1. HfNbMn2 (I4/mmm): r2SCAN absorption cross section per unit volume of a small sphere in water from 400 to 700 nm 11 μm²/μm³, absorption cross section per unit volume of a small sphere in water from 700 to 1350 nm 3.3 μm²/μm³
2. Sc₄As₃Se (Cmmm): r2SCAN absorption cross section per unit volume of a small sphere in water from 400 to 700 nm 12 μm²/μm³, absorption cross section per unit volume of a small sphere in water from 700 to 1350 nm 7.4 μm²/μm³
3. BaMgSn3 (I4mm): r2SCAN intraband plasma frequency 5.23 eV, rms electron group velocity at EF 9.36 ×10⁵ m/s, product of electrical resistivity ρ and carrier mean free path λ 18.7 ×10⁻¹⁶ Ω m², minimum unscreened plasma frequency 1.51 eV, ωp,max 6.31 eV, resistivity–mean free path product along the best axis 13.2 ×10⁻¹⁶ Ω m²
4. BaCuCrSe₃ (P2₁/m): r2SCAN formation energy -1.19 eV/atom
5. Ti₂CoGe₂ (C2/m): r2SCAN real part of the dielectric function at 633 nm 2.3, imaginary relative permittivity (2nk) at 633 nm 20
6. La₂Ir₂CuSi₃ (Amm2): r2SCAN 450 nm reflectance 40 %, 550 nm reflectance 46 %, 633 nm reflectance 48 %, 650 nm reflectance 47 %
7. Sr₂MgS₃ (Pnma): r²SCAN shifted to the HSE06 gap long-wavelength limit of the optical refractive index n∞ 2.10, high-frequency dielectric constant ε∞ 4.39, RI at 589 nm 2.17, long-wavelength refractive-index anisotropy 0.012, birefringence at 589 nm 0.016, Abbe number 21
8. C₁₂H₁₁NO₃ (Pc): r²SCAN+rVV10 C 2p PDOS per atom integrated over occupied states 2.8, C 2p-band center vs. VBM (occupied states) -4.61 eV, H 1s PDOS per atom integrated over occupied states 0.7, H 1s-band center vs. VBM (occupied states) -5.88 eV, O 2p PDOS per atom integrated over occupied states 4.7, O 2p-band center vs. VBM (occupied states) -3.09 eV